DFT results

## amorphous indium zinc oxide with an atomic In:Zn ratio of 1:5, Zn atom (neighbours O at 1.89, 2.00, 2.01 and 2.02 Å; nearest metal Zn at 2.82 Å; 2.85 Å from the defect) at interstitial H (charge 0; as H on metal; nearest metals Zn at 1.7 Å, Zn at 1.7 Å, Zn at 2.5 Å, Zn at 2.9 Å and Zn at 3.0 Å)
r2SCAN results
remark: a learned potential made the glass; the structure isn't a minimum in HSE06; this form is never the stable one in HSE06
net s spin on the atom (in its PAW sphere): -0.002 electrons
net p spin on the atom (in its PAW sphere): -0.002 electrons
net d spin on the atom (in its PAW sphere): 0.003 electrons

## InGaZnO4 (amorphous, low density, 4.75 g/cm³), O atom (neighbours Ga at 1.84 Å (which has 4 O), Zn at 1.88 Å (3 O), In at 2.12 Å (5 O); 2.65 Å from the defect) at interstitial H (charge 0; as H on metal; nearest metals Zn at 1.6 Å, Ga at 3.5 Å, Ga at 4.1 Å, Ga at 4.2 Å and In at 4.4 Å)
r2SCAN results
remark: a learned potential made the glass; this form is never the stable one in HSE06
net s spin on the atom (in its PAW sphere): 0.005 electrons
net p spin on the atom (in its PAW sphere): 0.151 electrons

## amorphous In-Zn oxide (In:Zn = 1:2), O atom (neighbours Zn at 2.02 Å (which has 4 O), Zn at 2.03 Å (4 O), In at 2.08 Å (4 O), In at 2.29 Å (6 O); 5.34 Å from the defect) at an O vacancy (charge +1; the missing O was bonded to 2 In and 2 Zn; nearest metals Zn at 2.1 Å, Zn at 2.2 Å, In at 2.3 Å, In at 2.6 Å and Zn at 3.3 Å)
r2SCAN results
remark: a learned potential made the glass; it may ionize in a larger cell; this form is never the stable one in HSE06
net s spin on the atom (in its PAW sphere): 0.004 electrons
net p spin on the atom (in its PAW sphere): 0.051 electrons

## amorphous indium gallium oxide with an atomic In:Ga ratio of 2:1, In atom (neighbours O at 2.02, 2.07, 2.09, 2.13 and 2.21 Å; nearest metal In at 3.08 Å; 5.3 Å from the defect) at an O vacancy (charge +1; the missing O was bonded to 2 In and 2 Ga; nearest metals Ga at 1.8 Å, Ga at 1.9 Å, In at 2.6 Å, In at 2.9 Å and Ga at 3.4 Å)
HSE06 on r2SCAN geometries results
remark: a learned potential made the glass; this form is never the stable one in HSE06
net s spin on the atom (in its PAW sphere): 0.002 electrons
net p spin on the atom (in its PAW sphere): 0.003 electrons
net d spin on the atom (in its PAW sphere): 0.001 electrons

## amorphous gallium zinc oxide with an atomic Ga:Zn ratio of 1:1, O atom (neighbours Ga at 1.82 Å (which has 4 O), Ga at 1.89 Å (3 O), Ga at 1.93 Å (5 O); 2.98 Å from the defect) at an O vacancy holding one H (charge 0; as H on metal; the missing O was bonded to 2 Ga and 2 Zn; nearest metals Ga at 1.6 Å, Ga at 1.7 Å, Zn at 2.1 Å, Zn at 2.4 Å and Zn at 2.9 Å)
HSE06 on r2SCAN geometries results
remark: a learned potential made the glass; this form is never the stable one in HSE06
net s spin on the atom (in its PAW sphere): 0.004 electrons
net p spin on the atom (in its PAW sphere): 0.037 electrons

## amorphous mixed oxide of indium, gallium and zinc in the atomic proportions 3:2:1, In atom (neighbours O at 2.08, 2.10, 2.17, 2.17 and 2.18 Å; nearest metal In at 3.10 Å; 4.93 Å from the defect) at an O vacancy (charge +1; the missing O was bonded to 3 In and 1 Ga; nearest metals Ga at 1.8 Å, In at 2.3 Å, In at 2.6 Å, In at 2.7 Å and In at 3.7 Å)
r2SCAN results
remark: a learned potential made the glass; this form is never the stable one in HSE06
net s spin on the atom (in its PAW sphere): 0.003 electrons
net p spin on the atom (in its PAW sphere): 0.001 electrons
net d spin on the atom (in its PAW sphere): 0.000 electrons

## amorphous mixed oxide of indium, gallium and zinc in the atomic proportions 1:1:4, Zn atom (neighbours O at 1.84, 1.98 and 2.02 Å; nearest metal Ga at 2.76 Å; 1.71 Å from the defect) at an O vacancy (charge +1; the missing O was bonded to 1 Ga and 3 Zn; nearest metals Ga at 1.7 Å, Zn at 1.7 Å, Zn at 2.2 Å, Zn at 2.6 Å and Zn at 2.9 Å)
HSE06 on r2SCAN geometries results
remark: a learned potential made the glass; this form is never the stable one in HSE06
net s spin on the atom (in its PAW sphere): 0.004 electrons
net p spin on the atom (in its PAW sphere): 0.029 electrons
net d spin on the atom (in its PAW sphere): 0.025 electrons

## amorphous In-Ga-Zn oxide (In:Ga:Zn = 1:3:2), In atom (neighbours O at 2.06, 2.08, 2.12, 2.14 and 2.32 Å; nearest metal In at 3.24 Å; 4.77 Å from the defect) at an O vacancy (charge +1; the missing O was bonded to 2 Ga and 1 Zn; nearest metals Ga at 1.7 Å, Ga at 1.7 Å, Zn at 2.6 Å, Ga at 3.3 Å and Zn at 3.5 Å)
HSE06 on r2SCAN geometries results
remark: a learned potential made the glass; this form is never the stable one in HSE06
net s spin on the atom (in its PAW sphere): 0.003 electrons
net p spin on the atom (in its PAW sphere): 0.002 electrons
net d spin on the atom (in its PAW sphere): 0.001 electrons